Simulation summary

[hybrid DFT (HSE06)] o-hafnium oxide [Pca2₁, #29], Al_{Hf}–Ta_{Hf} complex, lowest-energy configuration for each charge state (remark: the supercell may bias an open shell's anisotropy; not checked against measurements): transition level above the valence band top at a hydrostatic volume change of -1.5% (0/-1) = 5.049 eV, transition level above the valence band top at a hydrostatic volume change of +1.5% (0/-1) = 4.939 eV, transition level above the valence band top at +2% biaxial strain in the (001) plane (0/-1) = 4.934 eV, transition level above the valence band top at -1% strain under uniaxial stress along [100] (0/-1) = 4.961 eV, transition level above the valence band top at +1% strain under uniaxial stress along [100] (0/-1) = 5.019 eV